r2SCAN+rVV10 gives a shorted capacitor of wurtzite Al0.67Sc0.33N (0001) between Pt(111) electrodes (8 cation planes thick, ordered alloy with zigzag chains of the rarer cation, fcc Pt strained to fit the film, single domain, with 1 N added for each outermost cation at its top interface, polarized toward the top interface, at the interface that the polarization points toward) (remark: not checked against measurements) an areal density of contacts between nitrogen in the film and platinum in the electrode of 21.7 per nm², a minimum N(film)–Pt(electrode) interatomic distance d$_{min}$ of 1.96 Å, a mean contact distance between the film's nitrogen and the electrode's platinum atoms of 2.05 Å, an areal density of contacts between scandium in the film and platinum in the electrode of 10.9 per nm², a minimum Sc(film)–Pt(electrode) interatomic distance d$_{min}$ of 3.40 Å and a mean contact distance between the film's scandium and the electrode's platinum atoms of 3.51 Å.